Calculated properties

B3PW91 gives the barium scandium copper telluride BaScCuTe₃ (space group Cmcm, orthorhombic) a computed bandgap energy of 1.32 eV. hybrid DFT (HSE06) predicts that alpha-CuInSe₂ (under 2 GPa pressure) has a computed bandgap energy of 0.83 eV. Experiment gives CuInSe2 (I-42d) at ambient pressure a band gap of 1.04 eV (298 K). hybrid DFT (HSE06) gives MgLaNi2Zn2 (space group P-3m1) a computed bandgap energy of 0.00 eV. DFT (PBEsol) gives the calcium lanthanum niobium oxide Ca₂LaNbO₆ (space group C2/m, monoclinic) a computed bandgap energy of 3.00 eV.